An O atom (bonded to 3 In and 1 Zn; 3.21 Å from the defect) at an O vacancy (charge 0; the missing O was bonded to 1 In, 1 Ga and 1 Zn; nearest metals Ga at 1.6 Å, Zn at 1.6 Å, In at 1.9 Å, Ga at 3.5 Å and Ga at 3.6 Å) in a-InGaZnO4 (cooling rate 3 K/ps) was studied in LAK on r2SCAN geometries (remark: such values missed their lab check; a learned potential made the glass), where its quadrupole coupling C_Q of ¹⁷O equals 2.60 MHz.
Within DFT (r2SCAN), an O atom (bonded to 2 In and 2 Zn; to 2 In and 1 Zn without the defect; 1.58 Å from the defect) at an O vacancy (charge +2; the missing O was bonded to 2 In and 1 Zn; nearest metals Zn at 1.5 Å, In at 2.1 Å, Zn at 2.7 Å, In at 2.9 Å and Zn at 3.1 Å) in amorphous In-Zn-O with In:Zn = 2:1 (remark: such values missed their lab check; a learned potential made the glass; the sign means little, as η is near 1) is found to have a quadrupole coupling C_Q of ¹⁷O of 3.92 MHz and a field-gradient asymmetry η of 0.98.
An O atom (bonded to 2 In and 2 Zn; 2.88 Å from the defect) at an O vacancy with one H 4.2 Å away (charge -1; as H on metal; the missing O was bonded to 2 In and 2 Zn; the metals nearest to the vacant site are In at 1.6 Å, Zn at 2.0 Å, Zn at 2.5 Å, In at 3.1 Å and Zn at 3.3 Å) in amorphous In-Zn-O with In:Zn = 1:2 was studied in DFT (r2SCAN) (remark: such values missed their lab check; a learned potential made the glass; it may ionize in a larger cell; metals trap two of the electrons, and in HSE06 such forms are almost never as stable as charge +1), where its quadrupole coupling C_Q of ¹⁷O equals 2.81 MHz and its field-gradient asymmetry η equals 0.58.
An O atom (bonded to 5 In; to 4 In without the defect; 3.93 Å from the defect) at interstitial H (charge +1; as a hydroxyl; nearest metals In at 2.5 Å, In at 2.6 Å, Ga at 2.6 Å, In at 3.0 Å and In at 3.3 Å) in amorphous In-Ga-O with In:Ga = 2:1 was studied in HSE06 on r2SCAN geometries (remark: such values missed their lab check; a learned potential made the glass), where its quadrupole coupling C_Q of ¹⁷O equals 3.07 MHz.
Within LAK on r2SCAN geometries, an O atom (bonded to 1 In and 2 Ga; to 1 In and 1 Ga without the defect; 2.64 Å from the defect) at interstitial H (charge -1; as H on metal; nearest metals Ga at 1.5 Å, Ga at 2.5 Å, Ga at 3.0 Å, Ga at 3.1 Å and Ga at 3.3 Å) in amorphous In-Ga-O with In:Ga = 1:2 (remark: such values missed their lab check; a learned potential made the glass; usually not the lowest form at this charge) is found to have a quadrupole coupling C_Q of ¹⁷O of 5.13 MHz.
Within HSE06 on r2SCAN geometries, an O atom (bonded to 3 Ga; 2.34 Å from the defect) at interstitial H (charge -1; as H on metal; nearest metals Ga at 1.6 Å, Zn at 2.4 Å, Ga at 2.8 Å, Zn at 2.9 Å and Ga at 3.0 Å) in amorphous In-Ga-Zn oxide (In:Ga:Zn = 1:4:1) (remark: such values missed their lab check; a learned potential made the glass; usually not the lowest form at this charge) is found to have a quadrupole coupling C_Q of ¹⁷O of 5.80 MHz.
Within LAK on r2SCAN geometries, an O atom (bonded to 3 In; 3.97 Å from the defect) at interstitial H (charge -1; as H on metal; nearest metals Ga at 1.6 Å, In at 2.0 Å, In at 3.1 Å, In at 3.3 Å and In at 3.4 Å) in amorphous 4:1:1 indium-gallium-zinc oxide (remark: such values missed their lab check; a learned potential made the glass; usually not the lowest form at this charge; includes a lasting rearrangement of the glass) is found to have a quadrupole coupling C_Q of ¹⁷O of 4.27 MHz.
An O atom (bonded to 2 Ga and 2 Zn; to 2 Ga and 1 Zn without the defect; 3.73 Å from the defect) at an O vacancy (charge +2; the missing O was bonded to 1 Ga and 3 Zn; nearest metals Ga at 2.1 Å, Zn at 2.7 Å, Zn at 2.8 Å, Zn at 2.9 Å and Ga at 3.2 Å) in amorphous Ga-Zn oxide (Ga:Zn = 1:1) was studied in HSE06 on r2SCAN geometries (remark: such values missed their lab check; a learned potential made the glass; includes a lasting rearrangement of the glass), where its quadrupole coupling C_Q of ¹⁷O equals -2.80 MHz.
An O atom (bonded to 2 Ga and 1 Zn; 2.65 Å from the defect) at an O vacancy (charge +2; the missing O was bonded to 1 In and 2 Ga; nearest metals Ga at 2.0 Å, In at 2.4 Å, Ga at 3.0 Å, Ga at 3.1 Å and Ga at 3.2 Å) in amorphous 1:2:1 indium-gallium-zinc oxide was studied in HSE06 on r2SCAN geometries (remark: such values missed their lab check; a learned potential made the glass), where its quadrupole coupling C_Q of ¹⁷O equals 5.03 MHz.
An O atom (bonded to 1 Ga and 3 Zn; to 1 Ga and 2 Zn without the defect; 3.43 Å from the defect) at interstitial H (charge -1; as a hydroxyl; nearest metals Zn at 2.4 Å, Zn at 2.6 Å, Zn at 2.7 Å, Zn at 2.7 Å and Zn at 2.7 Å) in amorphous Ga-Zn-O with Ga:Zn = 1:5 was studied in HSE06 on r2SCAN geometries (remark: such values missed their lab check; a learned potential made the glass; metals trap two of the electrons, and in HSE06 such forms are almost never as stable as charge +1; includes a lasting rearrangement of the glass), where its quadrupole coupling C_Q of ¹⁷O equals -3.53 MHz.
Within DFT (r2SCAN), an O atom (bonded to 2 Ga and 1 Zn; 2.47 Å from the defect) at interstitial H (charge +1; as a hydroxyl; nearest metals Ga at 2.5 Å, Ga at 2.6 Å, Ga at 2.6 Å, Zn at 2.7 Å and In at 2.8 Å) in amorphous 2:3:1 indium-gallium-zinc oxide (remark: such values missed their lab check; a learned potential made the glass) is found to have a quadrupole coupling C_Q of ¹⁷O of 5.84 MHz and a field-gradient asymmetry η of 0.18.
Within DFT (r2SCAN), an O atom (bonded to 3 In; 3.75 Å from the defect) at interstitial H (charge -1; as a hydroxyl; nearest metals In at 2.5 Å, In at 2.6 Å, In at 2.6 Å, In at 2.7 Å and In at 3.0 Å) in amorphous In2O3 (a-In2O3) (remark: such values missed their lab check; a learned potential made the glass; it may ionize in a larger cell; metals trap two of the electrons, and in HSE06 such forms are almost never as stable as charge +1; includes a lasting rearrangement of the glass) is found to have a quadrupole coupling C_Q of ¹⁷O of 5.34 MHz and a field-gradient asymmetry η of 0.60.